GaTaHf (Ima2)
functional: r2SCAN meta-GGA
mean interband ε2 from 800 to 2500 nm: 32

DyRu2Ge2 (I4/mmm)
functional: r2SCAN meta-GGA
mean interband ε2 from 800 to 2500 nm: 21

SnAg3Te4 (I-42m)
functional: r2SCAN+rVV10
mean interband ε2 from 800 to 2500 nm: 6.4

Ir5Sc3Si2 (P4/mbm)
functional: r2SCAN meta-GGA
mean interband ε2 from 800 to 2500 nm: 16

Au8Ag2Rh (C2/m)
functional: r2SCAN meta-GGA
mean interband ε2 from 800 to 2500 nm: 41

Al6Ga2Co (Immm)
functional: r2SCAN meta-GGA
mean interband ε2 from 800 to 2500 nm: 19

Al2IrNiMn4 (P-4m2)
functional: r2SCAN meta-GGA
mean interband ε2 from 800 to 2500 nm: 24

Lu4B3C4 (P-1)
functional: r2SCAN meta-GGA
mean interband ε2 from 800 to 2500 nm: 10

Ni2TiScH6 (Amm2)
functional: r2SCAN meta-GGA
mean interband ε2 from 800 to 2500 nm: 19

CoNbB4 (P6/mmm)
functional: r2SCAN meta-GGA
mean interband ε2 from 800 to 2500 nm: 40

LaZnAsN (P63mc)
functional: r2SCAN meta-GGA
mean interband ε2 from 800 to 2500 nm: 15

ordered Hf0.8Ti0.2Ru (P4/mmm)
functional: r2SCAN meta-GGA
mean interband ε2 from 800 to 2500 nm: 24

SnNiLa (C2/m)
functional: r2SCAN meta-GGA
mean interband ε2 from 800 to 2500 nm: 29

InZn2Mg4 (R-3m)
functional: r2SCAN meta-GGA
mean interband ε2 from 800 to 2500 nm: 56

Pd3BaAsP (Cmcm)
functional: r2SCAN meta-GGA
mean interband ε2 from 800 to 2500 nm: 19

SnIn4La5 (P4/mmm)
functional: r2SCAN meta-GGA
mean interband ε2 from 800 to 2500 nm: 38

ZnHf2Ge2 (C2/m)
functional: r2SCAN meta-GGA
mean interband ε2 from 800 to 2500 nm: 39

SnPd9Ti2 (P4/mmm)
functional: r2SCAN meta-GGA
mean interband ε2 from 800 to 2500 nm: 44

Ni3Sc5 (P63/mcm)
functional: r2SCAN meta-GGA
mean interband ε2 from 800 to 2500 nm: 46

KAgPb2 (Cmcm)
functional: r2SCAN meta-GGA
mean interband ε2 from 800 to 2500 nm: 20

ZrTe3 (Cmcm)
functional: r2SCAN+rVV10
mean interband ε2 from 800 to 2500 nm: 13

AgZr6As2 (P-62m)
functional: r2SCAN meta-GGA
mean interband ε2 from 800 to 2500 nm: 31

La2RuPt3Ge4 (P-4m2)
functional: r2SCAN meta-GGA
mean interband ε2 from 800 to 2500 nm: 31

Ta3Si (I-4)
functional: r2SCAN meta-GGA
mean interband ε2 from 800 to 2500 nm: 45

RuFeV (P-3m1)
functional: r2SCAN meta-GGA
mean interband ε2 from 800 to 2500 nm: 50

WTi2C3 (C2/m)
functional: r2SCAN meta-GGA
mean interband ε2 from 800 to 2500 nm: 33

Ga4PtRh3La2 (P-4m2)
functional: r2SCAN meta-GGA
mean interband ε2 from 800 to 2500 nm: 43

Sb3Te2S8 (C2/m)
functional: r2SCAN+rVV10
mean interband ε2 from 800 to 2500 nm: 7.1

FeNiAu (Imm2)
functional: r2SCAN meta-GGA
mean interband ε2 from 800 to 2500 nm: 26

Ti2HfSi2 (P4/mbm)
functional: r2SCAN meta-GGA
mean interband ε2 from 800 to 2500 nm: 27

In2Au9Ca3 (Immm)
functional: r2SCAN meta-GGA
mean interband ε2 from 800 to 2500 nm: 48

Ag5NaCl8 (I-4)
functional: r2SCAN+rVV10
mean interband ε2 from 800 to 2500 nm: 5.1